Calculated properties

[r2SCAN+rVV10] Pmmn RuB2(110) on P-6m2 WC(10-11): work of separation = 5.04 J m⁻², shortest interatomic distance across the interface = 1.65 Å, contact potential difference = 1.19 eV
[r2SCAN+rVV10] La₃TaO₇(100) grown on CaO(100): work of separation = 0.845 J m⁻², shortest interatomic distance across the interface = 2.38 Å, interface dipole Δ = -1.25 eV